Simulation summary

amorphous Al2O3 layer on a bixbyite-structured In2O3(001) substrate, added Fe atom (bonded to 6 O at 2.01 to 2.18 Å; 3.7 Å into the bixbyite In2O3 from the interface) at Fe on In's site with added H (charge +1; spin moment 5 μB; 3.8 Å into the bixbyite In2O3 from the interface) in a stack by HSE06 (remark: one small model of the interface) → intrinsic-atomic-orbital (IAO) charge of Fe (ground state) 1.85 e